HSE06+D3(BJ) run on Hf₂ZrS₂Te₂Se₂ [C2/m] finished: DOS near EF (about ±0.4 eV) = 0.105 states/eV per atom
r2SCAN run on SrGaH₅ [P2₁] finished: static dielectric constant ε0 = 10.2
PBEsol run on BaOsO₃ [Pm3̄m], at 16 GPa (remark: without LO-TO splitting) finished: highest optical phonon frequency at Γ = 720 cm-1
GFN1-xTB (tight binding) run on ordered Sn₀.₁Si₀.₉ [I4̄] finished: theoretical Eg = 0.43 eV